Calculated properties

Task: estimate the r²SCAN on HSE06 geometries result for the O-C pair (Oᵢ–C_Si) in α-quartz silica (space group P3₂21, trigonal) (charge -1, spin 1/2, about C1 symmetry, nucleus: O with 1 C at 1.32 Å and 1 Si at 1.84 Å, part of the defect, 2.17 Å from the atom with the most spin) (remark: this charge is never the stable one).
Answer: electric quadrupole interaction constant eQV_zz/h of O-17 -9.73 MHz and spin density integrated over the atom's Voronoi cell 0.166 electrons

Q: What does r²SCAN on HSE06 geometries give for the vacancy-Si pair (V_O–Si_Hf) in m-hafnium oxide (charge +1, spin 1/2, on the O site with 3 Hf at a mean 2.08 Å, about C1 symmetry, nucleus: O with 4 Hf at 2.11 to 2.30 Å, 2.11 Å from the atom with the most spin) (remark: this charge is never the stable one)?
A: The electric quadrupole interaction constant eQV_zz/h of O-17 is -0.70 MHz and the spin density integrated over the atom's Voronoi cell is 0.014 electrons.

Q: What does r²SCAN on HSE06 geometries give for F in an interstitial position in bixbyite indium oxide (charge 0, spin 1/2, about C1 symmetry, nucleus: O with 4 In at 2.14 to 2.23 Å, 2.67 Å from the atom with the most spin)?
A: The electric quadrupole interaction constant eQV_zz/h of O-17 is 0.56 MHz and the spin density integrated over the atom's Voronoi cell is 0.084 electrons.

Q: What does r²SCAN on HSE06 geometries give for interstitial H next to interstitial H in rutile TiO2 (space group P42/mnm) (charge 0, spin 1, about C1 symmetry, nucleus: O with 3 Ti at 1.88 to 2.03 Å, 2.03 Å from the atom with the most spin) (remark: the sign means little, as η is near 1)?
A: The electric quadrupole interaction constant eQV_zz/h of O-17 is 1.12 MHz.

Task: estimate the r²SCAN on HSE06 geometries result for a Cu dopant on a Zr site in monoclinic zirconia (charge +1, spin 1, about C1 symmetry, nucleus: O with 3 Zr at 2.04 to 2.19 Å, 2.85 Å from the atom with the most spin) (remark: a lower, rearranged state exists).
Answer: electric quadrupole interaction constant eQV_zz/h of O-17 1.45 MHz and spin density integrated over the atom's Voronoi cell 0.035 electrons

Task: estimate the r²SCAN on HSE06 geometries result for C on Al's site in alpha-Al2O3 (space group R-3c) (charge +2, spin 1/2, about C1 symmetry, nucleus: O with 4 Al at 1.88 to 2.04 Å, 2.44 Å from the atom with the most spin).
Answer: electric quadrupole interaction constant eQV_zz/h of O-17 -1.31 MHz and spin density integrated over the atom's Voronoi cell 0.178 electrons

Q: What does r²SCAN on HSE06 geometries give for the O-Mg pair (Oᵢ–Mg_Zn) in monoclinic InGaZnO₄ (IGZO) (space group P2/m, monoclinic) (Ga and Zn ordered in rows, charge +1, spin 1/2, about Cs symmetry, nucleus: O with 2 Ga at 1.86 to 2.14 Å, 1 Mg at 1.97 Å and 1 Zn at 1.98 Å, 2.58 Å from the atom with the most spin, mean of 2 alike)?
A: The electric quadrupole interaction constant eQV_zz/h of O-17 is -2.73 MHz and the spin density integrated over the atom's Voronoi cell is 0.046 electrons.

Task: estimate the r²SCAN on HSE06 geometries result for a Ti dopant on a Hf site in monoclinic HfZrO₄ (HZO) (space group Pc, monoclinic) (polar orthorhombic phase, Hf and Zr in alternate (001) planes, charge +2, spin 1, about C1 symmetry, nucleus: O with 2 Zr at 2.02 to 2.26 Å and 1 Hf at 2.12 Å, 2.68 Å from the atom with the most spin) (remark: a lower, rearranged state exists).
Answer: electric quadrupole interaction constant eQV_zz/h of O-17 1.70 MHz and spin density integrated over the atom's Voronoi cell 0.073 electrons

Task: estimate the r²SCAN on HSE06 geometries result for an As dopant on an O site in beta-gallium oxide (charge 0, spin 1/2, on the O site with 3 Ga at a mean 1.91 Å, about Cs symmetry, nucleus: O with 3 Ga at 1.86 to 1.95 Å, 2.81 Å from the atom with the most spin, mean of 2 alike) (remark: this charge is never the stable one).
Answer: electric quadrupole interaction constant eQV_zz/h of O-17 5.17 MHz and spin density integrated over the atom's Voronoi cell 0.069 electrons

Task: estimate the r²SCAN on HSE06 geometries result for a vacancy of O next to a vacancy of O in α-quartz GeO2 (space group P3121) (charge +1, spin 1/2, about C1 symmetry, nucleus: O with 2 Ge at 1.73 to 1.78 Å, 1.78 Å from the atom with the most spin, the higher in isotropic coupling's size of 2 such) (remark: this charge is never the stable one).
Answer: electric quadrupole interaction constant eQV_zz/h of O-17 -7.26 MHz and spin density integrated over the atom's Voronoi cell 0.052 electrons

Q: What does r²SCAN on HSE06 geometries give for a Fe dopant on a Zn site in wurtzite zinc oxide (space group P6₃mc, hexagonal) (charge +1, spin 5/2, about C3v symmetry, nucleus: O with 4 Zn at 1.96 to 2.00 Å, 3.21 Å from the atom with the most spin)?
A: The electric quadrupole interaction constant eQV_zz/h of O-17 is 0.22 MHz and the spin density integrated over the atom's Voronoi cell is -0.001 electrons.